Computed values

| Compound | Symmetry | System | Functional | Remark | Result |
|---|---|---|---|---|---|
| MgInGaO4 | Imma, No. 74 | - | DFT (PBEsol) | doubtful: it includes the strain energy of another functional's geometry | MgGa2O4–MgIn2O4 mixing energy (Fd-3m endmembers as reference) 30.57 meV atom⁻¹ |
| Li2Pt3B | P4332, No. 212 | (001)-oriented surface, film thickness 10.1 Å | r2SCAN+rVV10 | - | DOS near EF (about ±0.2 eV) 0.248 states/eV per atom |